| Formula | Theory | Remark | Minimum energy thermochemically required for the reaction at 0 K [eV] |
|---|---|---|---|
| dissociative electron attachment to gas-phase SeO3 yielding SeO2⁻ + O | ωB97M-V//ωB97X-D3(BJ) | not checked against measurements | -0.01 |